Calculated properties

compound & case & method & remark & adsorption energy for molecular (undissociated) adsorption, negative if favourable [eV] \\
\hline
disordered RuO2 layer on Ru(0001), with 3.8 OH per nm² (a model of ruthenium's native oxide), carrying the product of O-H* + RuO4 → O-RuO3(OH)* & H2 adsorbed, simulation cell cross-section 1.57 nm² & rev-vdW-DF2//r2SCAN+rVV10 & not checked against measurements; its electronic state is in doubt; one patch of a glass that a learned potential made; the reference surface relaxed to a lower form & 0.02 \\
α-cristobalite SiO2(101) with 4.9 single silanols per nm² & MoCl5 adsorbed on a full inhibitor layer of (dimethylamino)trimethylsilane (bound by SiMe3(NMe2) + H* → SiC3H9* + C2H7N; 2.5 per nm²), 1.63 nm² cell & r2SCAN+rVV10 & not checked against measurements & -0.48 \\
clean tungsten (110) surface & dimethylbis(methylcyclopentadienyl)hafnium adsorbed on a full inhibitor layer of aniline (bound by aniline → C6H6N* + ½ H2; 2.7 per nm²), less one molecule per cell,, simulation cell cross-section 1.48 nm² & r2SCAN+rVV10 & not checked against measurements & -1.19 \\
non-crystalline Si3N4 with 4.3 surface NH2 and 4.3 surface NH per square nanometer & tetrakis(dimethylamido)hafnium adsorbed on a full inhibitor layer of phenol (bound by phenol → C6H5O* + H*; 1.7 per nm²), less one molecule per cell,, simulation cell cross-section 1.16 nm² & optB88-vdW//r2SCAN+rVV10 & not checked against measurements; one patch of a glass that a learned potential made; the slab has a lower form & -1.31 \\
bare TiN(100) & bis(ethylcyclopentadienyl)ruthenium adsorbed on a full inhibitor layer of 1-octanethiol (bound by OctSH → C8H17S* + ½ H2; 5.6 per nm²), less one molecule per cell,, 1.78 nm² cell & rev-vdW-DF2//r2SCAN+rVV10 & not checked against measurements; the reference layer relaxed to a lower form & -0.52 \\
amorphous HfO2 with 6.7 OH/nm² & HfCl4 adsorbed on a full inhibitor layer of 1-hexyne (bound by BuCCH + OH* → C6H9* + H2O; 5.0 per nm²), simulation cell cross-section 1.19 nm² & optB88-vdW//r2SCAN+rVV10 & not checked against measurements; one patch of a glass that a learned potential made & -0.63 \\
clean ruthenium (0001) surface & (tert-butylimido)tris(dimethylamido)tantalum adsorbed on a full inhibitor layer of butanethiol (bound by BuSH → C4H9S* + ½ H2; 5.7 per nm²), less one molecule per cell,, simulation cell cross-section 1.57 nm² & rev-vdW-DF2//r2SCAN+rVV10 & not checked against measurements & -0.67 \\
amorphous Al2O3 with 7.2 OH/nm² & bis(acetylacetonato)dioxomolybdenum adsorbed on a full inhibitor layer of bis(dimethylamino)dimethylsilane (bound by SiMe2(NMe2)2 + H* → SiC4H12N* + C2H7N; 1.8 per nm²), less one molecule per cell,, simulation cell cross-section 1.11 nm² & HSE06-D3(BJ)//r2SCAN+rVV10 & not checked against measurements; crowded by its periodic images; one patch of a glass that a learned potential made; the slab has a lower form & -2.01 \\
bare Cu(111) & bis(ethylcyclopentadienyl)ruthenium adsorbed on a full inhibitor layer of (dimethylamino)dimethyl(octyl)silane (bound by SiMe2(nOct)(NMe2) → SiC12H28N* + ½ H2; 1.3 per nm²), 1.48 nm² cell & r2SCAN+rVV10 & not checked against measurements & -0.75 \\
2×1 reconstruction of Si(100) with one OH and one H coadsorbed on each dimer and OH at the same end of every dimer in a row & MoOCl4 adsorbed, simulation cell cross-section 1.18 nm² & optB88-vdW//r2SCAN+rVV10 & not checked against measurements; an electron probably moves on adsorption & -1.32 \\
amorphous MoO3 with 4.1 OH per nm² (a model of molybdenum's native oxide) & tetrakis(dimethylamido)hafnium adsorbed on a full inhibitor layer of bis(dimethylamino)dimethylsilane (bound by SiMe2(NMe2)2 + H* → SiC4H12N* + C2H7N; 2.0 per nm²), less one molecule per cell,, 1.46 nm² cell & rev-vdW-DF2//r2SCAN+rVV10 & not checked against measurements; its electronic state is in doubt; one patch of a glass that a learned potential made & -1.61 \\
Cu2O(100) with 5.6 bridging OH per nm² (a model of copper's native oxide), carrying the product of O-H* + Mo(NtBu)2(NMe2)2 → O-Mo(NtBu)2(NMe2)* + HNMe2 & H2 adsorbed, simulation cell cross-section 1.43 nm² & rev-vdW-DF2//r2SCAN+rVV10 & not checked against measurements & -0.09 \\
clean CoSi2(111) terminated by a Si-Co-Si trilayer & tetrakis(dimethylamido)hafnium adsorbed on a full inhibitor layer of (dimethylamino)trimethylsilane (bound by SiMe3(NMe2) → SiC5H14N* + H*; 2.7 per nm²), less one molecule per cell,, simulation cell cross-section 1.10 nm² & r2SCAN+rVV10 & not checked against measurements & -1.17 \\
clean molybdenum (110) surface & MoO2Cl2 adsorbed on a full inhibitor layer of 1-octanethiol (bound by OctSH → C8H17S* + ½ H2; 5.9 per nm²), less one molecule per cell,, simulation cell cross-section 1.54 nm² & rev-vdW-DF2//r2SCAN+rVV10 & not checked against measurements; it binds more strongly between the inhibitors; the adsorbed precursor has a lower state, perhaps behind a barrier; the reference layer relaxed to a lower form & -0.61 \\